crystal  theory  result
tetragonal TiAl (110)/cubic BaO (100)  r²SCAN+rVV10  shortest interatomic distance across the interface 1.93 angstrom; dipole-induced potential shift at the interface 3.34 eV
rhombohedral Sr₂NBr (101̄4) deposited on trigonal ZrS₂ (0001)  r²SCAN+rVV10 with HSE06 band edges  VBO (Sr₂NBr − ZrS₂) 0.847 eV; CBO (Sr₂NBr − ZrS₂) 2.05 eV